Calculated properties

compound	symmetry	theory	remark	result
Sc₂FeRu₃C₂P₂	Cm	PBEsol	-	mean atomic volume 13.0 Å³/atom
FePSe	Immm	PBEsol	-	electronic density of states near the Fermi level (within about 0.2 eV) 0.856 states/eV per atom; spin polarization near the Fermi level -15.47 %; largest on-site spin moment 0.639 Bohr magnetons
HgAl8	I4/mmm	PBEsol	doubtful	electronic density of states near the Fermi level (within about 0.2 eV) 0.327 states/eV per atom
Mg₂Fe₃Ge	R3̄m	WC	-	magnetic moment 0.95 μB/atom